Calculated properties

With DD-PBE0 on HSE06 geometries, we obtain for Te on O's site in beta-Ga2O3 (C2/m) (charge +1, spin 1/2, on the O site with 3 Ga at a mean 1.91 Å, about Cs symmetry) (remark: this charge is never the stable one) a total spin population on the Ga atoms of 0.07 electrons, a total spin population on the O atoms of 0.37 electrons and a total spin population on the Te atoms of 0.56 electrons. Calculations on the HF-containing peracetic acid (aq) oxidation of the Si-Ge bond of Si(GeH3)2(OH)-GeH3 (SiGe cluster model) (3 more explicit waters, c(etchant) = 1 mol/L, etchant preassembled, oxidation in multiple steps) with ωB97M-V/C-PCM//B3LYP-D4 (remark: this method missed its lab check; ωB97M-V's barriers for Ge and SiGe are far above those from measured etch rates) yield a Gibbs free energy barrier at 25 °C (largest rise from the reactants or any preceding minimum) of 87.9 kJ/mol and a per-bond log10 TST rate (rate in s⁻¹) for 1 M preassociated etchant at T = 25 °C of -2.6. With hybrid DFT (HSE06), we obtain for Au at an interstitial site in 2H-MoTe2 (remark: a lower state may be missing; spin-orbit coupling matters here, and is left out; less sure for a partly filled d or f shell; this method missed its lab check) a transition level (+/-) above Ev of 1.02 eV and a transition level (+/-) below Ec of 0.19 eV. With hybrid DFT (HSE06), we obtain for Al-site Cu in alpha-Al2O3 (R-3c) (overall spin moment 1 μB when the defect charge is +1, 2 μB when it is 0) a mass-weighted atomic displacement between the relaxed +1 and 0 charge states of 1.04 amu^½ Å and a max. atomic displacement, +1/0 of 0.08 angstrom.